First-principles data

When AlP (space group F-43m) (in tension along [111], other stresses relaxed) is calculated with DFT-r2SCAN, the length of the most stretched Al–P bond at 0% tensile strain is 2.370 angstrom, the length of the most stretched Al–P bond at 1% tensile strain is 2.384 angstrom, the length of the most stretched Al–P bond at 2.5% tensile strain is 2.405 angstrom, the length of the most stretched Al–P bond at 5% tensile strain is 2.445 angstrom, the length of the most stretched Al–P bond at 7.5% tensile strain is 2.492 angstrom and the length of the most stretched Al–P bond at 10% tensile strain is 2.547 angstrom. We ran r2SCAN+rVV10 on the reaction BCl3(g) + H* → BCl2* + HCl(g) (exchange with a surface group; the two bonds swap partners) at a surface Sn atom next to Ge on H-covered Ge(001)-2×1 (2.56 nm² cell) and found that its change in activation energy on including ZPE, with the adsorbed state as the initial state is -0.08 eV, its ZPE(TS) − ZPE(separated reactants) is -0.04 eV, its zero-point correction to E$_{ads}$ before reaction is 0.05 eV and its zero-point vibrational energy (ZPVE) correction to the reaction energy between separated reactants and separated products is -0.02 eV. We ran LAK on r2SCAN geometries on an O atom (of a hydroxyl; neighbours Ga at 1.87 Å (which has 4 O), Zn at 2.02 Å (4 O); H at 0.970 Å; 0.97 Å from the defect) at interstitial H (charge +1; as a hydroxyl; nearest metals Ga at 2.5 Å, Zn at 2.5 Å, Zn at 2.6 Å, In at 2.8 Å and Ga at 3.0 Å) in amorphous oxide with a metal composition of In:Ga:Zn = 1:2:1 (remark: such values missed their lab check; a learned potential made the glass; the sign means little, as η is near 1) and found that its ¹⁷O quadrupolar coupling constant C_Q is -7.25 MHz and its asymmetry parameter η of the electric field gradient tensor is 0.93. When Si migration by the interstitial mechanism in Ta5N6 (space group P63/mcm) is calculated with DFT-r2SCAN, the QTAIM (Bader) net atomic charge of Si at the saddle point is 2.20 e, the local magnetic moment on Si in the transition state is 0 Bohr magnetons, the relaxation volume at the saddle point is 14.3 Å³ and the closest Si-N contact in the saddle-point configuration is 1.76 angstrom. When gaseous MnCp(CO)(N2)⁻ (doublet, anion of: carbonyl(cyclopentadienyl)(dinitrogen)manganese) is calculated with B2GP-PLYP-D3(BJ)//ωB97X-D3(BJ) (remark: the quartet is spin-contaminated, so the true gap may differ much), the ΔE$_{elec}$ (quartet − doublet) is 0.66 eV. We ran DFT-HSE06 on a-La$_2$O$_3$/a-SiO$_2$ interface with a nearby oxygen vacancy (3.3 Å into the amorphous SiO2 from interface 2, at a site bonded to 2 Si) (remark: one site in one model; a metastable level; a nearby site is lower; a lower state of another sort isn't counted; this method missed its lab check) and found that its +2/+1 trap level above the valence band edge of amorphous La$_2$O$_3$ is 1.63 eV, its (+2/+1) charge transition level below the CBM of amorphous La$_2$O$_3$ is 3.09 eV, its +2/+1 trap level above the valence band edge of amorphous SiO$_2$ is 3.83 eV and its (+2/+1) charge transition level below the CBM of amorphous SiO$_2$ is 3.65 eV. We ran rev-vdW-DF2//r2SCAN+rVV10 on the etch step *OH + *OH → *O + H2O(g) (H2O forming from OH and a neighbouring OH; once the site has reacted with 2 HCl) on bare rutile TiO2(110) (1.15 nm² cell) (remark: not checked against measurements; other bonds change too; sensitive to the slab's thickness; the initial surface may have a lower form) and found that its reaction energy to the separated products, at the best site found is 1.35 eV. We ran DFT-HSE06 on a Si3≡Si• dangling bond near the Al$_2$O$_3$/Si(001) interface (0.5 Å into the Si from interface 2, the lower (001) face of Si against Al2O3, total charge 0, reaction: Si-H + HF → Si-F + H2) (remark: one path at one site in one model; not checked against measurements) and found that its initial-state energy relative to the isolated neutral passivated site and gas-phase HF is 0.00 eV, its saddle-point energy measured from the neutral passivated site and a gas-phase HF molecule at infinite separation is 1.38 eV, its final-state energy relative to the isolated neutral passivated site and gas-phase HF is -0.52 eV and its E(separated products) − E(separated reactants) is -0.88 eV. When the elementary step AlH$_2$Cl* → AlHCl* + H* on the Al/Cu-terminated θ-CuAl$_2$(101) surface is calculated with harmonic transition-state theory on RPBE//rev-vdW-DF2, the lg(k$_{fwd}$/s⁻¹) at 200 °C is 11.3, the lg(k$_{fwd}$/s⁻¹) at 300 °C is 11.6, the lg(k$_{fwd}$/s⁻¹) at 400 °C is 11.8, the log10 of the site-normalized backward rate constant in s⁻¹ at unit coverages, 300 °C is 9.5 and the log10 γ at 300 °C, γ = reaction probability per gas-surface collision is 0.0. We ran ωB97X-D3(BJ) on gaseous Rh(CH3N(CH3)NH)(PF3)2 and found that its dipole moment is 4.96 D. We ran r2SCAN+rVV10 + transition-state theory with a kT/h prefactor on near-interface V_O, SiO$_2$ on the polar faces of Al$_{0.25}$Ga$_{0.75}$N (5.9 Å into the amorphous SiO2 from interface 1, the metal face, (0001), of Al0.25Ga0.75N against SiO2, total charge 0, reaction: among the atoms of Si-Si + H2, a step that breaks H-H and forms Si-H and Si-H) (remark: one path at one site in one model; a more direct path may be much lower; may include a change elsewhere in the stack; the reactants have a lower arrangement; not checked against measurements) and found that its lg(k$_f$/s⁻¹), ZPE-corrected, at 125 °C is -6.7 and its lg(k$_f$/s⁻¹), ZPE-corrected, at 400 °C is 1.5. We ran r2SCAN+rVV10 on the band of the wag of CH2 bonded to C and Rh (mixed with the rock of CH3 bonded to C; one mode per cell) at the reacting site after the step ZnEt2 → ZnEt* + Et* on uncovered (111) face of rhodium (1.0 nm² cell) (remark: such values missed their lab check in r2SCAN+rVV10; the product may have lower forms) and found that its harmonic vibrational frequency is 1113 1/cm and its harmonic wavenumber after deuteration (H → D) is 908 1/cm. When Ru_3/Si(100)-p(2×2), clean, asymmetric dimers (lowest form found, including any reaction with the surface) is calculated with r2SCAN+rVV10 (remark: this method missed its lab check; an atom lies within the surface; the lowest form lies wholly beneath the top layer; it reacts with the surface, and a lower structure may well be missing), the cluster binding energy per atom vs. separated adatoms on the surface (positive = bound) is -0.85 eV and the energy per atom relative to the bulk metal is 0.04 eV. We ran transition-state theory on RPBE//r2SCAN+rVV10 on the reaction O-Si(SiCl3)Cl2* + H2O2 → O-Si(SiCl3)Cl(OOH)* + HCl (co-reactant's ligand exchange; following O-H* + Si2Cl6 → O-Si(SiCl3)Cl2* + HCl; the grafted Si is bonded to one O of the surface; SiCl3 = trichlorosilyl) on α-cristobalite SiO$_2$(101) surface with 4.9 single silanol groups/nm² (1.63 nm² cell) (remark: r2SCAN+rVV10 missed its lab check on barriers) and found that its log10 of the number of barrier crossings per second per free site from the gas at 1 Torr and 100 °C is -11.5, its log10 of the number of barrier crossings per second per free site from the gas at 1 Torr and 200 °C is -8.9, its log10 of the number of barrier crossings per second per free site from the gas at 1 Torr and 300 °C is -7.3 and its log10 of the number of barrier crossings per second per free site from the gas at 1 Torr and 400 °C is -6.1. We ran rev-vdW-DF2 + harmonic transition-state theory on F in-diffusion at Al-terminated RuAl(100) (the most weakly bound atom of an adsorbed layer of 9.8 F atoms/nm² (7 per cell), with the others left on the surface, from its most stable site on the surface to that up to 2.15 Å deep) (remark: not checked against measurements; rough, as the saddle is mainly a motion of other atoms; the saddle leads to a state with another adatom moved) and found that its log₁₀(k/s⁻¹) at 200 °C is -14.6, its log₁₀(k/s⁻¹) at 300 °C is -9.9 and its log₁₀(k/s⁻¹) at 400 °C is -6.5. When the reaction Si-O + NH3 → Si-NH2 + H-O of one molecule with one Si-O bond in amorphous TiSi2O6 (at one 1.6 Å bond picked as typical, with the attacked Si bonded to 4 O, and the leaving O to 1 Si and 2 Ti at angles of 100° and 151° to the bond) is calculated with rev-vdW-DF2 on r2SCAN+rVV10 geometries (remark: barely checked against measurements; a learned potential made the glass; other bonds change too; probably about 0.2 eV too low, to judge by coupled cluster on molecules; the search is unsure in glasses with a metal; the attacked bond doesn't fully break; includes a lasting rearrangement of the glass), the E(TS) − E(free molecule) − E(empty glass) is 1.72 eV.